Formula & Case & Method & Remark & Mean energy Ed − Ev of the Y-derived d level within the conduction band [eV] & Offset from the valence band maximum to the low-energy edge of the yttrium d resonance in the conduction band [eV] & top of the Y d states in the conduction band, measured from the valence band maximum [eV] & Electron occupancy of the resonant Y d level in the CB [%] & Dopant (Y) contribution to the Y d level within the conduction band (CB) [%] \\
\hline
GaN (P63mc) with Y on 6.25% of the Ga sites (2.7×10²¹ cm⁻³) & periodic array of neutral dopants, at the undoped r2SCAN lattice, no spin-orbit coupling & HSE06 on r2SCAN geometries & not checked against measurements & 6.54 & 5.54 & 7.51 & 0.0 & 38 \\